Formula	Symmetry	Functional	Field gradient Vzz (Ag) [×10²¹ V/m²]	Field gradient's asymmetry (Ag)	Field gradient Vzz (S) [×10²¹ V/m²]	Field gradient's asymmetry (S)	Quadrupole coupling size (S) [MHz]	Highest NQR line (S) [MHz]
C17H13AgClN3S	P-1, triclinic	r2SCAN+rVV10	-24.2	0.47	17.1	0.90	28.7	16.2